Computed values

Calculations on the (10-10) surface of LiMg2 in P-3m1 (10.9 Å film) with DFT-PBEsol yield an electron work function of 3.55 eV.
Calculations on a neutral N vacancy (site 1 of 8) in monoclinic ordered Ge<sub>0.5</sub>Si<sub>2.5</sub>N<sub>4</sub> in Pm (vs. pure elements, 28 atoms/cell) with DFT-PBE (remark: doubtful) yield an E<sub>f</sub> of 4.14 eV.
Calculations on a (110)-oriented surface of cubic aluminium nitride in F-43m (film thickness 6.2 Å) with DFT-PBE (remark: doubtful: it includes the strain energy of another functional's geometry) yield a surface energy σ of 2.27 J/m^2.
With PBE0@PBE, we obtain for rhombohedral sulfuric anhydride in R-3c a calculated electronic band gap of 3.76 eV.